Relaxed structures from a DFT study of the Sb vacancy at the Al core of the 30° Shockley partial in AlSb (F-43m)

They can include metastable forms and reference structures, such as a clean host or a free molecule. Learned potentials proposed many of the starting structures, and made any amorphous part.

The defect in the perfect supercell (Al288Sb287, charge +3), relaxed in r2SCAN:
575
Lattice="22.7057 -21.4071 0 22.7057 21.4071 0 0 0 17.4789" pbc="T T T"
Sb 22.709 -18.732 0.002
Al 25.232 -17.847 0.003
Sb 17.663 -15.161 0.001
Sb 25.224 -15.169 0.002
Al 20.185 -14.271 0.002
Al 27.743 -14.289 0.007
Sb 12.617 -11.596 0.001
Sb 20.182 -11.597 0.001
Sb 27.734 -11.606 0.003
Al 15.139 -10.705 0.002
Al 22.7 -10.704 0.002
Sb 15.138 -8.03 0.002
Sb 22.697 -8.029 0.001
Al 10.096 -7.141 0.002
Al 17.658 -7.137 0.002
Al 25.208 -7.127 0.003
Sb 10.095 -4.465 0.002
Sb 17.658 -4.462 0.001
Sb 25.212 -4.455 0.003
Sb 40.38 -4.451 0.006
Al 5.055 -3.573 0.002
Al 12.616 -3.577 0.002
Al 20.176 -3.568 0.002
Al 27.718 -3.544 0.017
Sb 5.05 -0.897 0.002
Sb 12.616 -0.899 0.002
Sb 20.181 -0.893 0.002
Sb 27.742 -0.878 0.003
Sb 35.325 -0.871 0.003
Sb 42.898 -0.887 0.003
Al 0.013 0.001 0.002
Al 7.573 -0.014 0.002
Al 15.138 -0.013 0.001
Al 22.699 0.003 0.002
Al 30.26 0.017 0.004
Al 37.857 0.016 0.008
Sb 7.568 2.666 0.003
Sb 15.142 2.667 0.001
Sb 22.706 2.677 0.002
Sb 30.274 2.685 0.001
Sb 37.847 2.685 0.002
Al 10.092 3.54 0.002
Al 17.665 3.553 0.002
Al 25.226 3.572 0.002
Al 32.798 3.575 0.002
Al 40.374 3.573 0.003
Sb 10.089 6.229 0.006
Sb 17.671 6.232 0.005
Sb 25.232 6.245 0.002
Sb 32.8 6.246 0.001
Al 12.622 7.072 0.013
Al 20.195 7.128 0.001
Al 27.755 7.138 0.002
Al 35.323 7.138 0.002
Sb 20.198 9.806 0.005
Sb 27.756 9.811 0.002
Al 22.724 10.703 0.003
Al 30.28 10.702 0.002
Sb 22.716 13.378 0.002
Sb 30.279 13.377 0.002
Al 17.724 14.286 0.012
Al 25.243 14.271 0.001
Sb 25.236 16.946 0.002
Al 20.209 17.849 0.002
Al 30.253 -10.745 0.053
Al 35.354 -3.532 0.052
Sb 12.653 9.794 0.062
Sb 15.167 13.351 0.061
Al 32.5 -6.926 0.496
Al 21.451 -17.838 2.187
Sb 21.444 -15.164 2.187
Sb 29.004 -15.178 2.189
Al 16.402 -14.269 2.187
Al 23.964 -14.276 2.188
Sb 16.4 -11.596 2.186
Sb 23.96 -11.6 2.186
Sb 31.516 -11.627 2.215
Al 11.357 -10.705 2.186
Al 18.92 -10.704 2.186
Al 26.475 -10.711 2.194
Sb 34.1 -8.057 2.23
Sb 11.356 -8.031 2.186
Sb 18.919 -8.029 2.186
Sb 26.463 -8.034 2.188
Al 13.877 -7.14 2.187
Al 21.436 -7.134 2.187
Al 28.964 -7.12 2.224
Al 36.607 -7.082 2.221
Sb 6.312 -4.464 2.187
Sb 13.877 -4.465 2.186
Sb 21.437 -4.46 2.187
Sb 29.002 -4.45 2.187
Sb 36.606 -4.43 2.214
Al 8.835 -3.577 2.187
Al 16.397 -3.573 2.186
Al 23.952 -3.561 2.19
Al 31.507 -3.528 2.221
Al 39.14 -3.543 2.197
Sb 1.267 -0.893 2.187
Sb 8.832 -0.9 2.187
Sb 16.399 -0.897 2.186
Sb 23.962 -0.888 2.187
Sb 31.534 -0.865 2.188
Sb 39.116 -0.877 2.19
Al 3.791 -0.007 2.187
Al 11.355 -0.015 2.186
Al 18.919 -0.005 2.187
Al 26.478 0.012 2.19
Al 34.061 0.018 2.194
Al 41.644 0.011 2.188
Sb 3.784 2.669 2.187
Sb 11.354 2.665 2.188
Sb 18.924 2.672 2.188
Sb 26.488 2.682 2.187
Sb 34.062 2.686 2.186
Sb 41.633 2.681 2.187
Al 6.306 3.549 2.188
Al 13.878 3.542 2.187
Al 21.445 3.566 2.187
Al 29.01 3.575 2.187
Al 36.587 3.577 2.188
Sb 13.888 6.227 2.201
Sb 21.449 6.242 2.187
Sb 29.015 6.246 2.186
Sb 36.585 6.248 2.186
Al 8.82 7.095 2.197
Al 16.411 7.12 2.187
Al 23.973 7.135 2.187
Al 31.538 7.138 2.186
Sb 16.412 9.803 2.195
Sb 23.975 9.81 2.188
Sb 31.539 9.811 2.186
Al 11.312 10.663 2.222
Al 18.942 10.698 2.187
Al 26.499 10.703 2.187
Sb 18.942 13.375 2.201
Sb 26.496 13.377 2.187
Al 21.47 14.277 2.187
Al 29.021 14.268 2.187
Sb 21.455 16.95 2.188
Al 23.982 17.84 2.187
Sb 22.709 -18.732 4.372
Al 25.231 -17.846 4.372
Sb 17.662 -15.161 4.371
Sb 25.225 -15.169 4.372
Al 20.184 -14.271 4.372
Al 27.744 -14.284 4.375
Sb 12.617 -11.596 4.371
Sb 20.181 -11.597 4.371
Sb 27.738 -11.605 4.375
Al 15.139 -10.704 4.371
Al 22.698 -10.704 4.372
Al 30.248 -10.71 4.39
Sb 15.138 -8.03 4.371
Sb 22.698 -8.029 4.372
Sb 30.266 -8.032 4.375
Al 10.096 -7.141 4.371
Al 17.658 -7.137 4.371
Al 25.211 -7.128 4.379
Al 32.773 -7.118 4.407
Sb 10.094 -4.465 4.371
Sb 17.658 -4.462 4.371
Sb 25.221 -4.456 4.371
Sb 40.382 -4.454 4.377
Sb 32.8 -4.449 4.374
Al 5.055 -3.573 4.371
Al 12.616 -3.576 4.371
Al 20.176 -3.568 4.372
Al 27.733 -3.554 4.378
Al 35.319 -3.54 4.39
Sb 5.049 -0.897 4.372
Sb 12.616 -0.899 4.371
Sb 20.181 -0.893 4.372
Sb 27.746 -0.884 4.371
Sb 35.325 -0.875 4.375
Sb 42.897 -0.888 4.372
Al 0.011 0.001 4.372
Al 7.572 -0.012 4.372
Al 15.137 -0.011 4.371
Al 22.699 0.003 4.371
Al 30.262 0.015 4.379
Al 37.853 0.014 4.375
Sb 7.569 2.666 4.372
Sb 15.141 2.668 4.373
Sb 22.706 2.677 4.371
Sb 30.275 2.684 4.371
Sb 37.848 2.684 4.372
Al 10.091 3.546 4.373
Al 17.662 3.56 4.371
Al 25.226 3.572 4.372
Al 32.797 3.577 4.372
Al 40.373 3.574 4.372
Sb 10.092 6.227 4.377
Sb 17.666 6.24 4.373
Sb 25.232 6.245 4.372
Sb 32.8 6.248 4.371
Al 12.61 7.116 4.375
Al 20.19 7.131 4.371
Al 27.755 7.137 4.371
Al 35.323 7.139 4.371
Sb 12.621 9.801 4.378
Sb 20.19 9.808 4.374
Sb 27.756 9.811 4.372
Al 15.143 10.7 4.372
Al 22.716 10.703 4.371
Al 30.28 10.702 4.372
Sb 15.15 13.377 4.378
Sb 22.715 13.378 4.373
Sb 30.279 13.376 4.371
Al 17.678 14.283 4.376
Al 25.241 14.271 4.372
Sb 25.236 16.945 4.371
Al 20.203 17.847 4.373
Al 21.45 -17.839 6.556
Sb 21.444 -15.165 6.556
Sb 29.008 -15.175 6.555
Al 16.402 -14.269 6.556
Al 23.964 -14.276 6.556
Sb 16.4 -11.595 6.556
Sb 23.958 -11.6 6.556
Sb 31.531 -11.608 6.554
Al 11.357 -10.705 6.556
Al 18.92 -10.704 6.556
Al 26.472 -10.707 6.555
Sb 11.356 -8.031 6.556
Sb 18.919 -8.029 6.556
Sb 26.482 -8.031 6.555
Sb 34.072 -8.036 6.553
Al 13.877 -7.14 6.556
Al 21.436 -7.134 6.556
Al 28.991 -7.124 6.555
Al 36.589 -7.12 6.554
Sb 6.312 -4.464 6.556
Sb 13.876 -4.464 6.556
Sb 21.44 -4.46 6.556
Sb 29.006 -4.454 6.555
Sb 36.593 -4.451 6.554
Al 8.835 -3.576 6.556
Al 16.397 -3.573 6.556
Al 23.956 -3.561 6.555
Al 31.519 -3.55 6.554
Al 39.119 -3.551 6.555
Sb 1.267 -0.893 6.556
Sb 8.833 -0.9 6.556
Sb 16.399 -0.897 6.555
Sb 23.963 -0.889 6.555
Sb 31.537 -0.882 6.555
Sb 39.114 -0.882 6.556
Al 3.791 -0.006 6.556
Al 11.355 -0.015 6.556
Al 18.919 -0.003 6.556
Al 26.48 0.008 6.555
Al 34.056 0.02 6.555
Al 41.64 0.008 6.556
Sb 3.785 2.67 6.556
Sb 11.355 2.664 6.556
Sb 18.923 2.674 6.555
Sb 26.489 2.68 6.556
Sb 34.062 2.687 6.556
Sb 41.632 2.68 6.556
Al 6.306 3.553 6.556
Al 13.876 3.553 6.555
Al 21.445 3.566 6.555
Al 29.01 3.575 6.556
Al 36.586 3.577 6.556
Sb 13.88 6.235 6.555
Sb 21.449 6.242 6.555
Sb 29.016 6.247 6.556
Sb 36.585 6.248 6.556
Al 8.82 7.117 6.555
Al 16.402 7.128 6.555
Al 23.972 7.136 6.556
Al 31.539 7.138 6.556
Sb 16.403 9.809 6.554
Sb 23.972 9.811 6.556
Sb 31.54 9.811 6.556
Al 11.341 10.692 6.554
Al 18.931 10.703 6.555
Al 26.497 10.703 6.556
Sb 18.931 13.379 6.555
Sb 26.496 13.377 6.556
Al 21.459 14.276 6.556
Al 29.021 14.268 6.556
Sb 21.456 16.949 6.556
Al 23.982 17.84 6.556
Sb 22.709 -18.732 8.741
Al 25.231 -17.846 8.74
Sb 17.662 -15.161 8.741
Sb 25.225 -15.169 8.74
Al 20.184 -14.271 8.74
Al 27.744 -14.284 8.736
Sb 12.617 -11.595 8.741
Sb 20.18 -11.597 8.741
Sb 27.738 -11.605 8.736
Al 15.139 -10.704 8.741
Al 22.698 -10.704 8.74
Al 30.249 -10.71 8.719
Sb 15.138 -8.03 8.741
Sb 22.698 -8.029 8.74
Sb 30.266 -8.032 8.736
Al 10.096 -7.141 8.741
Al 17.658 -7.137 8.741
Al 25.21 -7.128 8.73
Al 32.773 -7.118 8.699
Sb 10.094 -4.465 8.741
Sb 17.658 -4.462 8.74
Sb 25.22 -4.456 8.74
Sb 40.382 -4.454 8.734
Sb 32.8 -4.449 8.735
Al 5.055 -3.573 8.741
Al 12.616 -3.576 8.741
Al 20.176 -3.568 8.739
Al 27.734 -3.555 8.732
Al 35.319 -3.54 8.719
Sb 5.049 -0.897 8.741
Sb 12.616 -0.899 8.741
Sb 20.181 -0.893 8.739
Sb 27.746 -0.885 8.74
Sb 35.325 -0.875 8.736
Sb 42.897 -0.888 8.74
Al 0.011 0.001 8.74
Al 7.572 -0.013 8.74
Al 15.137 -0.011 8.74
Al 22.699 0.003 8.739
Al 30.262 0.015 8.731
Al 37.853 0.014 8.736
Sb 7.569 2.666 8.74
Sb 15.141 2.668 8.737
Sb 22.706 2.677 8.74
Sb 30.275 2.684 8.74
Sb 37.848 2.684 8.74
Al 10.091 3.546 8.738
Al 17.662 3.56 8.74
Al 25.226 3.572 8.739
Al 32.797 3.577 8.74
Al 40.373 3.574 8.74
Sb 10.092 6.227 8.734
Sb 17.666 6.239 8.736
Sb 25.232 6.246 8.74
Sb 32.8 6.248 8.741
Al 12.61 7.115 8.734
Al 20.19 7.131 8.739
Al 27.755 7.138 8.741
Al 35.323 7.139 8.741
Sb 12.621 9.8 8.73
Sb 20.19 9.808 8.737
Sb 27.756 9.811 8.74
Al 15.143 10.7 8.736
Al 22.716 10.703 8.74
Al 30.28 10.702 8.741
Sb 15.15 13.377 8.73
Sb 22.715 13.378 8.738
Sb 30.279 13.377 8.741
Al 17.678 14.283 8.734
Al 25.241 14.271 8.741
Sb 25.236 16.945 8.741
Al 20.203 17.847 8.738
Al 21.451 -17.838 10.925
Sb 21.444 -15.164 10.925
Sb 29.004 -15.178 10.921
Al 16.402 -14.269 10.926
Al 23.964 -14.276 10.923
Sb 16.4 -11.596 10.926
Sb 23.96 -11.6 10.925
Sb 31.516 -11.627 10.895
Al 11.357 -10.705 10.926
Al 18.92 -10.704 10.926
Al 26.475 -10.71 10.916
Sb 34.101 -8.057 10.875
Sb 11.356 -8.031 10.926
Sb 18.919 -8.029 10.926
Sb 26.463 -8.034 10.921
Al 13.877 -7.14 10.926
Al 21.436 -7.134 10.924
Al 28.964 -7.121 10.888
Al 36.607 -7.082 10.886
Sb 6.312 -4.464 10.926
Sb 13.877 -4.465 10.926
Sb 21.437 -4.459 10.924
Sb 29.001 -4.451 10.923
Sb 36.606 -4.429 10.895
Al 8.835 -3.577 10.926
Al 16.397 -3.573 10.925
Al 23.951 -3.56 10.92
Al 31.506 -3.527 10.887
Al 39.14 -3.543 10.914
Sb 1.267 -0.893 10.925
Sb 8.832 -0.9 10.925
Sb 16.399 -0.896 10.925
Sb 23.962 -0.888 10.924
Sb 31.534 -0.864 10.921
Sb 39.116 -0.877 10.922
Al 3.791 -0.008 10.925
Al 11.355 -0.015 10.925
Al 18.919 -0.005 10.924
Al 26.478 0.012 10.92
Al 34.061 0.018 10.916
Al 41.644 0.011 10.923
Sb 3.784 2.669 10.925
Sb 11.354 2.665 10.923
Sb 18.924 2.672 10.923
Sb 26.488 2.683 10.924
Sb 34.062 2.686 10.925
Sb 41.633 2.681 10.925
Al 6.305 3.549 10.923
Al 13.878 3.542 10.923
Al 21.445 3.566 10.924
Al 29.01 3.575 10.924
Al 36.587 3.577 10.924
Sb 13.887 6.226 10.909
Sb 21.449 6.242 10.923
Sb 29.015 6.246 10.926
Sb 36.585 6.248 10.926
Al 8.82 7.095 10.914
Al 16.41 7.119 10.923
Al 23.973 7.135 10.925
Al 31.538 7.138 10.926
Sb 16.412 9.803 10.913
Sb 23.975 9.81 10.923
Sb 31.539 9.811 10.926
Al 11.312 10.662 10.887
Al 18.942 10.698 10.924
Al 26.499 10.703 10.925
Sb 18.942 13.374 10.909
Sb 26.496 13.377 10.925
Al 21.47 14.277 10.924
Al 29.021 14.268 10.926
Sb 21.455 16.949 10.924
Al 23.982 17.84 10.926
Al 32.498 -6.922 12.604
Sb 12.653 9.794 13.047
Sb 15.166 13.35 13.047
Sb 22.709 -18.732 13.11
Al 25.232 -17.847 13.109
Sb 17.662 -15.161 13.111
Sb 25.224 -15.169 13.109
Al 20.185 -14.271 13.11
Al 27.743 -14.289 13.103
Sb 12.617 -11.596 13.111
Sb 20.182 -11.597 13.111
Sb 27.734 -11.606 13.107
Al 15.139 -10.705 13.111
Al 22.7 -10.704 13.11
Al 30.253 -10.746 13.057
Sb 30.202 -8.058 13.12
Sb 15.138 -8.03 13.111
Sb 22.697 -8.029 13.111
Al 10.096 -7.141 13.111
Al 17.657 -7.138 13.11
Al 25.208 -7.127 13.106
Sb 10.095 -4.465 13.111
Sb 17.658 -4.462 13.11
Sb 25.212 -4.455 13.107
Sb 40.38 -4.451 13.104
Sb 32.803 -4.38 13.119
Al 5.055 -3.573 13.111
Al 12.616 -3.577 13.111
Al 20.176 -3.568 13.11
Al 27.718 -3.544 13.093
Al 35.354 -3.531 13.056
Sb 5.05 -0.897 13.11
Sb 12.616 -0.899 13.11
Sb 20.181 -0.893 13.109
Sb 27.742 -0.877 13.107
Sb 35.325 -0.871 13.107
Sb 42.898 -0.887 13.109
Al 0.013 0.001 13.11
Al 7.573 -0.014 13.11
Al 15.138 -0.013 13.11
Al 22.699 0.003 13.109
Al 30.26 0.017 13.106
Al 37.857 0.017 13.103
Sb 7.568 2.666 13.108
Sb 15.141 2.667 13.109
Sb 22.706 2.677 13.109
Sb 30.274 2.685 13.111
Sb 37.848 2.685 13.11
Al 10.092 3.54 13.109
Al 17.665 3.553 13.108
Al 25.226 3.572 13.11
Al 32.798 3.575 13.11
Al 40.374 3.573 13.11
Sb 10.089 6.228 13.104
Sb 17.671 6.232 13.105
Sb 25.232 6.245 13.11
Sb 32.8 6.246 13.111
Al 12.622 7.072 13.097
Al 20.195 7.128 13.11
Al 27.755 7.138 13.11
Al 35.323 7.138 13.111
Sb 20.198 9.806 13.105
Sb 27.756 9.811 13.11
Al 15.196 10.663 13.122
Al 22.724 10.703 13.109
Al 30.28 10.702 13.111
Sb 22.716 13.378 13.109
Sb 30.279 13.377 13.111
Al 17.723 14.286 13.097
Al 25.243 14.271 13.111
Sb 25.236 16.946 13.11
Al 20.21 17.849 13.11
Al 21.453 -17.838 15.296
Sb 21.445 -15.163 15.295
Sb 28.994 -15.18 15.295
Al 16.402 -14.27 15.296
Al 23.966 -14.275 15.295
Sb 16.4 -11.597 15.296
Sb 23.963 -11.598 15.295
Sb 31.462 -11.613 15.294
Al 11.356 -10.705 15.296
Al 18.92 -10.704 15.295
Al 26.479 -10.707 15.294
Sb 11.356 -8.031 15.296
Sb 18.918 -8.03 15.295
Sb 26.469 -8.03 15.294
Al 13.877 -7.14 15.296
Al 21.435 -7.134 15.295
Al 28.956 -7.082 15.294
Al 37.152 -6.93 15.293
Sb 6.312 -4.464 15.296
Sb 13.877 -4.465 15.295
Sb 21.438 -4.459 15.295
Sb 28.971 -4.429 15.294
Sb 36.575 -4.382 15.293
Al 8.835 -3.577 15.296
Al 16.397 -3.574 15.295
Al 23.952 -3.559 15.295
Al 31.468 -3.531 15.294
Al 39.161 -3.529 15.295
Sb 1.268 -0.893 15.296
Sb 8.833 -0.9 15.296
Sb 16.4 -0.897 15.295
Sb 23.961 -0.887 15.295
Sb 31.532 -0.871 15.294
Sb 39.114 -0.866 15.295
Al 3.792 -0.008 15.296
Al 11.355 -0.016 15.295
Al 18.92 -0.006 15.295
Al 26.477 0.011 15.295
Al 34.059 0.014 15.295
Al 41.65 0.011 15.295
Sb 3.783 2.669 15.295
Sb 11.355 2.664 15.295
Sb 18.924 2.671 15.295
Sb 26.488 2.682 15.295
Sb 34.061 2.682 15.295
Sb 41.633 2.682 15.295
Al 6.307 3.543 15.295
Al 13.878 3.541 15.294
Al 21.446 3.564 15.295
Al 29.009 3.576 15.295
Al 36.586 3.575 15.295
Sb 13.885 6.23 15.294
Sb 21.451 6.241 15.295
Sb 29.015 6.247 15.295
Sb 36.584 6.246 15.295
Al 8.814 7.072 15.295
Al 16.417 7.099 15.294
Al 23.974 7.135 15.295
Al 31.538 7.138 15.295
Sb 16.441 9.783 15.294
Sb 23.975 9.81 15.295
Sb 31.539 9.811 15.296
Al 11.351 10.098 15.293
Al 18.963 10.699 15.295
Al 26.5 10.703 15.295
Sb 18.939 13.376 15.294
Sb 26.497 13.377 15.295
Al 21.471 14.277 15.295
Al 29.021 14.268 15.296
Sb 21.456 16.949 15.295
Al 23.984 17.84 15.296
Sb 30.2 -8.058 17.469
Sb 32.804 -4.382 17.466
Al 15.195 10.664 17.465
